RhO2 in P42/mnm
functional: DFT (r2SCAN)
ħω_p (intraband, unscreened): 3.11 eV
lowest unscreened intraband plasma energy over electric-field directions: 2.93 eV
energy of the lowest-lying plasmon: 10.09 eV
solar-weighted absorptance of an optically thick sample: 64 %
T$_{lum}$ (film thickness 10 nm): 58 %
hyperbolic spectral bandwidth Δ(ħω): 0.00 eV

Ti$_2$FeRh in P4/mmm, no. 123
functional: DFT (r2SCAN)
ħω_p (intraband, unscreened): 4.90 eV
lowest unscreened intraband plasma energy over electric-field directions: 4.82 eV
energy of the lowest-lying plasmon: 13.19 eV
LSPR quality factor −ε′/ε″ (λ = 633 nm): 0.02
solar-weighted absorptance of an optically thick sample: 42 %
T$_{lum}$ (film thickness 10 nm): 23 %

Zr$_2$CoCu in Fm$\bar{3}$m, no. 225
functional: DFT (r2SCAN)
ħω_p (intraband, unscreened): 4.63 eV
energy of the lowest-lying plasmon: 14.56 eV
LSPR quality factor −ε′/ε″ (λ = 633 nm): 0.06
solar-weighted absorptance of an optically thick sample: 45 %
T$_{lum}$ (film thickness 10 nm): 33 %
mean interband ε″ (800–2500 nm): 32

IrSn3Ge in C2/m
functional: DFT (r2SCAN)
ħω_p (intraband, unscreened): 3.34 eV
lowest unscreened intraband plasma energy over electric-field directions: 2.81 eV
energy of the lowest-lying plasmon: 15.22 eV
solar-weighted absorptance of an optically thick sample: 40 %
T$_{lum}$ (film thickness 10 nm): 14 %
hyperbolic spectral bandwidth Δ(ħω): 0.00 eV

LaAs$_2$ in Cmce, no. 64
functional: r2SCAN+rVV10
ħω_p (intraband, unscreened): 4.69 eV
lowest unscreened intraband plasma energy over electric-field directions: 0.78 eV
energy of the lowest-lying plasmon: 15.46 eV
solar-weighted absorptance of an optically thick sample: 47 %
T$_{lum}$ (film thickness 10 nm): 44 %
hyperbolic spectral bandwidth Δ(ħω): 1.43 eV

SrRhPdAl$_5$ in Imm2, no. 44
functional: DFT (r2SCAN)
ħω_p (intraband, unscreened): 4.96 eV
lowest unscreened intraband plasma energy over electric-field directions: 4.05 eV
energy of the lowest-lying plasmon: 14.60 eV
LSPR quality factor −ε′/ε″ (λ = 633 nm): 0.62
solar-weighted absorptance of an optically thick sample: 35 %
T$_{lum}$ (film thickness 10 nm): 35 %

Y$_2$RhAl$_8$ in P4/mmm, no. 123
functional: DFT (r2SCAN)
ħω_p (intraband, unscreened): 4.75 eV
lowest unscreened intraband plasma energy over electric-field directions: 3.27 eV
energy of the lowest-lying plasmon: 15.65 eV
solar-weighted absorptance of an optically thick sample: 42 %
T$_{lum}$ (film thickness 10 nm): 19 %
hyperbolic spectral bandwidth Δ(ħω): 0.00 eV

Pd$_7$Sn in Fm$\bar{3}$m, no. 225
functional: DFT (r2SCAN)
ħω_p (intraband, unscreened): 3.59 eV
LSPR quality factor −ε′/ε″ (λ = 633 nm): 0.59
solar-weighted absorptance of an optically thick sample: 32 %
T$_{lum}$ (film thickness 10 nm): 26 %
mean interband ε″ (800–2500 nm): 63

RuRh$_5$Ga$_6$ in Immm, no. 71
functional: DFT (r2SCAN)
ħω_p (intraband, unscreened): 4.42 eV
lowest unscreened intraband plasma energy over electric-field directions: 4.20 eV
energy of the lowest-lying plasmon: 19.47 eV
solar-weighted absorptance of an optically thick sample: 48 %
T$_{lum}$ (film thickness 10 nm): 25 %
hyperbolic spectral bandwidth Δ(ħω): 0.00 eV

La$_5$SiTe$_4$ in I4/m, no. 87
functional: r2SCAN+rVV10
ħω_p (intraband, unscreened): 3.85 eV
lowest unscreened intraband plasma energy over electric-field directions: 3.71 eV
energy of the lowest-lying plasmon: 1.27 eV
width of the transparent window on the high-energy side of the plasmon: 0.00 eV
solar-weighted absorptance of an optically thick sample: 62 %
T$_{lum}$ (film thickness 10 nm): 58 %

Y$_4$Sb$_3$Se in Cmmm, no. 65
functional: r2SCAN+rVV10
ħω_p (intraband, unscreened): 3.62 eV
energy of the lowest-lying plasmon: 0.96 eV
width of the transparent window on the high-energy side of the plasmon: 0.00 eV
solar-weighted absorptance of an optically thick sample: 63 %
T$_{lum}$ (film thickness 10 nm): 39 %
hyperbolic spectral bandwidth Δ(ħω): 0.00 eV

La$_2$Ru$_2$Ga in Cmce, no. 64
functional: DFT (r2SCAN)
ħω_p (intraband, unscreened): 2.97 eV
lowest unscreened intraband plasma energy over electric-field directions: 2.75 eV
energy of the lowest-lying plasmon: 11.33 eV
solar-weighted absorptance of an optically thick sample: 44 %
T$_{lum}$ (film thickness 10 nm): 18 %
hyperbolic spectral bandwidth Δ(ħω): 0.00 eV

Ti$_5$Si$_3$O in P6$_3$/mcm, no. 193
functional: DFT (r2SCAN)
ħω_p (intraband, unscreened): 2.65 eV
lowest unscreened intraband plasma energy over electric-field directions: 2.18 eV
energy of the lowest-lying plasmon: 18.01 eV
solar-weighted absorptance of an optically thick sample: 46 %
T$_{lum}$ (film thickness 10 nm): 23 %
hyperbolic spectral bandwidth Δ(ħω): 0.00 eV

Sn$_3$Sb in C222, no. 21
functional: r2SCAN+rVV10
ħω_p (intraband, unscreened): 8.47 eV
lowest unscreened intraband plasma energy over electric-field directions: 8.06 eV
energy of the lowest-lying plasmon: 14.26 eV
LSPR quality factor −ε′/ε″ (λ = 633 nm): 1.4
solar-weighted absorptance of an optically thick sample: 17 %
T$_{lum}$ (film thickness 10 nm): 14 %

CaMg$_2$PtAl$_3$Ge$_2$ in Amm2, no. 38
functional: DFT (r2SCAN)
ħω_p (intraband, unscreened): 3.83 eV
lowest unscreened intraband plasma energy over electric-field directions: 3.28 eV
energy of the lowest-lying plasmon: 15.65 eV
solar-weighted absorptance of an optically thick sample: 47 %
T$_{lum}$ (film thickness 10 nm): 16 %
hyperbolic spectral bandwidth Δ(ħω): 0.00 eV

Sr$_4$CdTl$_3$ in I4/mmm, no. 139
functional: DFT (r2SCAN)
ħω_p (intraband, unscreened): 4.37 eV
lowest unscreened intraband plasma energy over electric-field directions: 4.21 eV
energy of the lowest-lying plasmon: 7.14 eV
LSPR quality factor −ε′/ε″ (λ = 633 nm): 1.2
solar-weighted absorptance of an optically thick sample: 31 %
T$_{lum}$ (film thickness 10 nm): 42 %

EuMgPb$_2$ in P4/mmm, no. 123
functional: DFT (r2SCAN)
ħω_p (intraband, unscreened): 4.66 eV
lowest unscreened intraband plasma energy over electric-field directions: 4.61 eV
energy of the lowest-lying plasmon: 12.03 eV
LSPR quality factor −ε′/ε″ (λ = 633 nm): 1.1
solar-weighted absorptance of an optically thick sample: 27 %
T$_{lum}$ (film thickness 10 nm): 32 %

Rb$_4$Au$_7$Sn$_2$ in R$\bar{3}$m, no. 166
functional: DFT (r2SCAN)
ħω_p (intraband, unscreened): 2.43 eV
lowest unscreened intraband plasma energy over electric-field directions: 2.14 eV
solar-weighted absorptance of an optically thick sample: 58 %
T$_{lum}$ (film thickness 10 nm): 37 %
hyperbolic spectral bandwidth Δ(ħω): 0.00 eV
mean interband ε″ (800–2500 nm): 12

Ta3Mo2Rh in Cmmm
functional: DFT (r2SCAN)
ħω_p (intraband, unscreened): 4.57 eV
lowest unscreened intraband plasma energy over electric-field directions: 4.34 eV
energy of the lowest-lying plasmon: 15.51 eV
solar-weighted absorptance of an optically thick sample: 37 %
T$_{lum}$ (film thickness 10 nm): 11 %
hyperbolic spectral bandwidth Δ(ħω): 0.00 eV

Ni$_2$Rh$_5$Pt in I4/mmm, no. 139
functional: DFT (r2SCAN)
ħω_p (intraband, unscreened): 6.91 eV
lowest unscreened intraband plasma energy over electric-field directions: 6.83 eV
energy of the lowest-lying plasmon: 8.49 eV
LSPR quality factor −ε′/ε″ (λ = 633 nm): 0.97
solar-weighted absorptance of an optically thick sample: 20 %
T$_{lum}$ (film thickness 10 nm): 13 %

Sr$_4$Ag$_3$Al in Pmm2, no. 25
functional: DFT (r2SCAN)
ħω_p (intraband, unscreened): 3.17 eV
lowest unscreened intraband plasma energy over electric-field directions: 2.39 eV
energy of the lowest-lying plasmon: 8.70 eV
LSPR quality factor −ε′/ε″ (λ = 633 nm): 0.75
solar-weighted absorptance of an optically thick sample: 34 %
T$_{lum}$ (film thickness 10 nm): 46 %

LaYNi$_4$Sn$_2$ in P$\bar{6}$m2, no. 187
functional: DFT (r2SCAN)
ħω_p (intraband, unscreened): 4.69 eV
lowest unscreened intraband plasma energy over electric-field directions: 3.73 eV
energy of the lowest-lying plasmon: 13.15 eV
LSPR quality factor −ε′/ε″ (λ = 633 nm): 0.14
solar-weighted absorptance of an optically thick sample: 44 %
T$_{lum}$ (film thickness 10 nm): 36 %

Sc$_{10}$Ge$_4$N$_3$ in I4/mmm, no. 139
functional: DFT (r2SCAN)
ħω_p (intraband, unscreened): 2.73 eV
lowest unscreened intraband plasma energy over electric-field directions: 1.96 eV
energy of the lowest-lying plasmon: 15.38 eV
solar-weighted absorptance of an optically thick sample: 53 %
T$_{lum}$ (film thickness 10 nm): 37 %
hyperbolic spectral bandwidth Δ(ħω): 0.00 eV

Mg$_4$NiCu in P6$_2$22, no. 180
functional: DFT (r2SCAN)
ħω_p (intraband, unscreened): 4.29 eV
lowest unscreened intraband plasma energy over electric-field directions: 4.04 eV
energy of the lowest-lying plasmon: 11.15 eV
LSPR quality factor −ε′/ε″ (λ = 633 nm): 0.90
solar-weighted absorptance of an optically thick sample: 25 %
T$_{lum}$ (film thickness 10 nm): 21 %

Ca$_6$Cu$_2$Sn$_7$ in C2/m, no. 12
functional: DFT (r2SCAN)
ħω_p (intraband, unscreened): 3.55 eV
lowest unscreened intraband plasma energy over electric-field directions: 0.91 eV
energy of the lowest-lying plasmon: 12.53 eV
solar-weighted absorptance of an optically thick sample: 49 %
T$_{lum}$ (film thickness 10 nm): 26 %
hyperbolic spectral bandwidth Δ(ħω): 0.43 eV

La$_2$ZrNi$_9$ in R$\bar{3}$m, no. 166
functional: DFT (r2SCAN)
ħω_p (intraband, unscreened): 2.52 eV
energy of the lowest-lying plasmon: 11.02 eV
LSPR quality factor −ε′/ε″ (λ = 633 nm): 0.17
solar-weighted absorptance of an optically thick sample: 38 %
T$_{lum}$ (film thickness 10 nm): 20 %
hyperbolic spectral bandwidth Δ(ħω): 0.00 eV

ScHfInAl in P4mm, no. 99
functional: DFT (r2SCAN)
ħω_p (intraband, unscreened): 4.10 eV
lowest unscreened intraband plasma energy over electric-field directions: 2.87 eV
energy of the lowest-lying plasmon: 14.32 eV
solar-weighted absorptance of an optically thick sample: 45 %
T$_{lum}$ (film thickness 10 nm): 29 %
hyperbolic spectral bandwidth Δ(ħω): 0.00 eV

TiNb$_2$Ga$_2$ in P4/mbm, no. 127
functional: DFT (r2SCAN)
ħω_p (intraband, unscreened): 3.74 eV
lowest unscreened intraband plasma energy over electric-field directions: 3.02 eV
energy of the lowest-lying plasmon: 6.35 eV
solar-weighted absorptance of an optically thick sample: 47 %
T$_{lum}$ (film thickness 10 nm): 27 %
hyperbolic spectral bandwidth Δ(ħω): 0.00 eV

ZrRuRhGa in F$\bar{4}$3m, no. 216
functional: DFT (r2SCAN)
ħω_p (intraband, unscreened): 1.56 eV
energy of the lowest-lying plasmon: 15.00 eV
solar-weighted absorptance of an optically thick sample: 48 %
T$_{lum}$ (film thickness 10 nm): 24 %
mean interband ε″ (800–2500 nm): 29

Ti$_7$Al$_6$ in R$\bar{3}$m, no. 166
functional: DFT (r2SCAN)
ħω_p (intraband, unscreened): 2.09 eV
lowest unscreened intraband plasma energy over electric-field directions: 1.68 eV
energy of the lowest-lying plasmon: 16.63 eV
LSPR quality factor −ε′/ε″ (λ = 633 nm): 0.19
solar-weighted absorptance of an optically thick sample: 41 %
T$_{lum}$ (film thickness 10 nm): 23 %

BaAuSn$_4$ in Cmcm, no. 63
functional: DFT (r2SCAN)
ħω_p (intraband, unscreened): 4.39 eV
lowest unscreened intraband plasma energy over electric-field directions: 2.57 eV
energy of the lowest-lying plasmon: 11.67 eV
LSPR quality factor −ε′/ε″ (λ = 633 nm): 0.19
solar-weighted absorptance of an optically thick sample: 34 %
T$_{lum}$ (film thickness 10 nm): 17 %

Mg$_3$Ag$_4$Ga$_2$ in C2/m, no. 12
functional: DFT (r2SCAN)
ħω_p (intraband, unscreened): 5.72 eV
lowest unscreened intraband plasma energy over electric-field directions: 5.23 eV
energy of the lowest-lying plasmon: 10.13 eV
LSPR quality factor −ε′/ε″ (λ = 633 nm): 0.40
solar-weighted absorptance of an optically thick sample: 28 %
T$_{lum}$ (film thickness 10 nm): 15 %